First-principles data

When MoSe2 (3 ML, layer sequence AbA BcB AbA) (site order bottom to top, uppercase = anion, symmetric double-gate doping, T_el = 300 K, fixed ions) is calculated with rev-vdW-DF2 (remark: not checked against measurements), the share of the carriers on layer 1 from the bottom with 0.3×10¹³ holes per cm² is 0.19, the share of the carriers on layer 2 from the bottom with 0.3×10¹³ holes per cm² is 0.61, the share of the carriers on layer 3 from the bottom with 0.3×10¹³ holes per cm² is 0.19, the share of the carriers on layer 1 from the bottom with 0.3×10¹³ electrons per cm² is 0.29, the share of the carriers on layer 2 from the bottom with 0.3×10¹³ electrons per cm² is 0.41 and the share of the carriers on layer 3 from the bottom with 0.3×10¹³ electrons per cm² is 0.29.